Computed values

Compound; Symmetry; Functional; V/N [Å^3/atom]
Ta4NbTi; F-43m; GGA-PBEsol; 18.4
AuBiIn; F-43m; rSCAN; 26.8